DFT results

transition-state theory on r2SCAN+rVV10 gives the reaction N-Hf(NH2)2(NEtMe)* + NH3 → N-Hf(NH2)3* + HNEtMe (co-reactant's ligand exchange; following N-H* + Hf(NEtMe)4 → N-Hf(NEtMe)3* + HNEtMe and then N-Hf(NEtMe)3* + NH3 → N-Hf(NH2)(NEtMe)2* + HNEtMe and then N-Hf(NH2)(NEtMe)2* + NH3 → N-Hf(NH2)2(NEtMe)* + HNEtMe; the grafted Hf is bonded to one NH and one NH2 of the surface) on β-Si3N4(0001) with 6.0 NH2 and 6.0 NH per nm² (1.50 nm² cell) (remark: this method missed its lab check on barriers) a base-10 logarithm of the rate constant (s⁻¹) at 300 °C, with the adsorbed state as the initial state of 6.6 and a base-10 logarithm of the rate constant (s⁻¹) at 400 °C, with the adsorbed state as the initial state of 7.5.

DFT-r2SCAN predicts that a P vacancy (V_{P}) in In1 P1 (net spin 1 μB at charge 0 and 0 μB at charge -1) (remark: one charge is never the lowest (negative U); such energies were too low in their lab check) has a vertical electron photoionization energy of the defect in charge state -1 of 0.64 eV and a vertical emission energy for radiative hole capture at charge state -1 of 0.39 eV.

DD-PBE0 on r2SCAN geometries gives an extra Rb atom in amorphous SiO2 (Fermi level at mid-gap) (remark: not checked against measurements; a learned potential made the glass) a thermodynamically stable charge state of 1 e.

ωB97M(2)//PBE0-D3(BJ) predicts that the gas-phase reaction HfCp2(OiPr)2 → HfCp2(OiPr) + OiPr (remark: not checked against measurements) has a bond-breaking enthalpy at 298 K of 434.6 kJ mol⁻¹.